First-principles data

crystal & functional & valence band offset of the film with respect to the substrate [eV] & conduction band offset of the film with respect to the substrate [eV] \\
\hline
P63/mmc WSe2(0001) on Fm-3m PbS(100) & r²SCAN+rVV10 with HSE06 band edges & -0.723 & 0.249 \\
I4/mmm La2O2Te(101) on P4/nmm LaOF(101) & r²SCAN+rVV10 with HSE06 band edges & 2.97 & -0.811 \\
Ar (100) (Fm$\bar{3}$m)/SrO (100) (Fm$\bar{3}$m) interface & r²SCAN+rVV10 with HSE06 band edges & -6.46 & -0.826 \\
ZrCl$_{2}$ (0001) (R3m)/Ge (111) (Fd$\bar{3}$m) interface & r²SCAN+rVV10 with HSE06 band edges & -0.426 & 0.271 \\